MACE-MPA-0 (machine-learned potential) predicts that Mo2CoNi2 (I4mm, #107) (remark: without LO-TO splitting) has a highest Γ-point phonon frequency of 232 cm^-1. DFT (PBE) gives rhombohedral Sb (R-3m, #166) (4 GPa) (remark: doubtful) a density of states N(E) averaged over approximately EF ± 0.2 eV of 0.145 states/eV per atom. DFT (PBE) predicts that HfZrSi2O8 (I-4m2) (-0.8% biaxial strain in the (001) plane) has a calculated bandgap of 4.74 eV. DFT (PBE) predicts that KBiZr2O6 (C2/m, #12) ((010) biaxial strain, ε = +0.75%) has a longest O–X distance (X = first-shell neighbor) of 2.108 Å and a strain perpendicular to the (010) plane of -0.525 %.